Task: estimate the AM05 result for tetragonal HfIr in P4/mmm.
Answer: average volume per atom 16.8 Å³/atom

Task: estimate the TM result for monoclinic Rh₂SbAsSe₂ in P2₁.
Answer: average volume per atom 18.6 Å³/atom